DFT results

Compound & Symmetry & System & Theory & Remark & Result \\
\hline
finnemanite (Pb$_{5}$As$_{3}$O$_{9}$Cl) & - & inner-shell 4f electrons of Pb atoms, reference: lead, in space group 225 & DFT (r2SCAN) & - & binding energy relative to the valence band maximum 136.79 eV; ΔBE -0.11 eV; initial-state shift -1.74 eV; final-state contribution to the core-level shift 1.63 eV \\
cesium selenide Cs$_{2}$Se$_{3}$ & No. 36 & - & r2SCAN+rVV10 & - & average on-site force constant of Cs 31 N/m; average on-site force constant of Se 90 N/m \\
K$_{2}$Ni(CO$_{3}$)$_{2}$·4H$_{2}$O & No. 14 & - & r2SCAN+U+rVV10 and HSE06 & - & frequency of the most intense IR-active phonon 2825 1/cm; integrated IR intensity (strongest peak) 3996 km/mol; total IR intensity 26224 km/mol; maximum polar LO phonon wavenumber 3446 1/cm \\
vanadium aluminum carbide V$_{2}$AlC & No. 160 & - & DFT (r2SCAN) & - & ħω_ph at 50% of cumulative ρ(77 K) 28 meV \\
rock-salt LaP & Fm-3m & - & r2SCAN+rVV10 & - & average on-site force constant of La 114 N/m; average on-site force constant of P 88 N/m \\
CaY$_{2}$Si$_{2}$S$_{8}$ & No. 9 & - & DFT (r2SCAN) & without LO-TO splitting & highest Γ-point phonon frequency 566 1/cm \\
double perovskite Ba$_{2}$MgTeO$_{6}$ & - & - & DFT (r2SCAN) & - & max. phonon frequency 719 1/cm; first moment of the normalized phonon density of states 324 1/cm; T$_{D}$ derived from the average phonon frequency 621 K; largest frequency gap in the phonon band structure 50 1/cm; zero-point energy correction 60.2 meV atom⁻¹; c$_{v}$ at 298 K 0.380 J g⁻¹ K⁻¹ \\
YOF & No. 62 & CB electrons & HSE06 + spin-orbit coupling & - & thermopower at 600 K for a doping level of 1e+18 cm⁻³ -827 uV/K; thermopower at 600 K for a doping level of 1e+19 cm⁻³ -628 uV/K; thermopower at 600 K for a doping level of 1e+20 cm⁻³ -430 uV/K; thermopower at 600 K for a doping level of 1e+21 cm⁻³ -233 uV/K \\
gadolinium indium oxide Gd$_{3}$InO$_{6}$ & No. 36 & - & r2SCAN and HSE06 & - & stiffness matrix element C$_{44}$ 44.9 GPa; stiffness matrix element C$_{55}$ 46.1 GPa; stiffness matrix element C$_{66}$ 42.7 GPa \\
Li2TaNbO4 & P-6m2 & - & DFT (r2SCAN) & - & vibrational Helmholtz free energy at 50 K 71 meV atom⁻¹; vibrational Helmholtz free energy at 100 K 71 meV atom⁻¹; vibrational Helmholtz free energy at 200 K 65 meV atom⁻¹; vibrational Helmholtz free energy at 298 K 53 meV atom⁻¹; vibrational Helmholtz free energy at 600 K -19 meV atom⁻¹; vibrational Helmholtz free energy at 1000 K -171 meV atom⁻¹ \\
huntite-type YGa$_{3}$(BO$_{3}$)$_{4}$ & No. 155 & - & DFT (r2SCAN) & - & electronic dielectric constant 3.33; lattice contribution to the static dielectric constant 10.8; refractive index 1.82; birefringence Δn 0.083; reflectance in the transparent region below the gap 0.085; electronic polarizability α$_{e}$ 20.0 Å³ per formula unit \\
CdIn$_{2}$GeAs$_{4}$ & No. 121 & hole carriers & r2SCAN + spin-orbit coupling & The undoped crystal's own electrons and holes change the coefficient by 10 μV/K or more up to 10¹⁸ per cm³ at 300 K, up to 10¹⁹ at 600 K and up to 10¹⁹ at 900 K, and the second set's often at heavier doping and lower temperature too. Those values, of which some even have their sign reversed, hang on the gap, and on giving electrons and holes the same relaxation time. r2SCAN usually makes a gap too narrow. HSE06 gives these bands a gap of 0.44 eV & thermopower at 600 K for a doping level of 1e+18 cm⁻³ -47 uV/K; thermopower at 600 K for a doping level of 1e+19 cm⁻³ 271 uV/K; thermopower at 600 K for a doping level of 1e+20 cm⁻³ 187 uV/K; thermopower at 600 K for a doping level of 1e+21 cm⁻³ 78 uV/K \\
Ag2CdSnSe4 & I-42m & - & HSE06 + spin-orbit coupling & - & intrinsic S at T = 600 K (DOS scattering model) -549 uV/K; intrinsic S at T = 900 K (DOS scattering model) -358 uV/K \\
Tl$_{2}$CdGeTe$_{4}$ & No. 121 & - & r2SCAN+rVV10 & - & distance between the nearest germanium and tellurium atoms 2.62 angstrom; distance between the nearest cadmium and tellurium atoms 2.85 angstrom; distance between the nearest thallium and tellurium atoms 3.50 angstrom \\
Ca2VN3 & Cmce & - & DFT (r2SCAN) & has imaginary modes; without LO-TO splitting & highest Γ-point phonon frequency 997 1/cm \\
CuGaTeSe & No. 160 & at a temperature of 300 K & r2SCAN+rVV10 & metallic, and in good metals electrons carry most of the heat; the lattice part leaves out scattering by electrons, so may be too high & a-axis κ$_{ph}$ within one 100 nm crystallite 4.1 W/(m K); b-axis lattice thermal conductivity of a single 100 nm grain 4.1 W/(m K); lattice thermal conductivity κ$_{L}$ of an individual 100 nm crystallite along the c axis 3.5 W/(m K) \\